First-principles data

DFT-r2SCAN gives Al substituting for Y (site 2 of 2) in Gd3YO6 (space group R-3) (1 in 4) a net spin moment of the cell of 84 μB and a largest spin moment on one atom of 6.916 μB.
HSE12 predicts that a (0001) slab of Li (~15 Å thick, outermost Li replaced by Mg) (remark: doubtful) has a work function of 3.89 eV.
DFT-PBEsol predicts that In_Zr in ZrV2O7 (space group Pa-3) (1 in every 4 substituted) has a net spin moment of the cell of 1 μB and a largest spin moment on one atom of 0.054 μB.
r²SCAN+SOC predicts that Au_Pd (next to 10 Pd and 2 V) in VPd8 (space group I4/mmm) (1 in every 24 substituted) (remark: doubtful: it includes the strain energy of another functional's geometry) has a substitution energy of 0.00 eV.
DFT-HSE06 predicts that Au_Co in CaCoSi (space group P4/nmm) (1 in every 8 substituted) has a density of states within about 0.4 eV of the Fermi level of 0.318 states/eV per atom.
DFT-HSE06 gives the (001) surface plane of Hf2Nb2C3 (space group C2/m) (10.7-Å-thick slab) a work function of 3.55 eV.
r²SCAN+SOC predicts that the (010) surface of Ta3Mo2Rh (space group Cmmm) (6.7 Å film) has a density of states within about 0.2 eV of the Fermi level of 0.958 states/eV per atom.
DFT-PBEsol gives Li substituting for Mg in CaMg2Y3 (space group P4/mmm) (1 in 8) a lattice constant a of 3.742 Å, a lattice constant c of 12.55 Å, a mean distance from the doped site to its 8 nearest neighbours of 3.213 Å and a change in volume per atom of -0.421 %.
DFT-PBEsol predicts that Pd substituting for Cd in stannite Cu2CdSiTe4 (space group I-42m) (1 in 4) has a substitution energy of 0.64 eV.
DFT-HSE06 gives the (101) surface of Sr2BiF2 (space group I4/mmm) (7.8 Å film) a calculated band gap of 0.00 eV.
r²SCAN+rVV10 predicts that the (11-20) surface of Ba2CdZnO2S2 (space group P3m1) (10.2 Å film) has a surface energy of 0.65 J/m2.
DFT-r2SCAN predicts that Ag_Pd in ordered TiPdNiIn0.5Al0.5 (space group P-4m2) (1 in every 8 substituted) has a density of states within about 0.4 eV of the Fermi level of 0.705 states/eV per atom.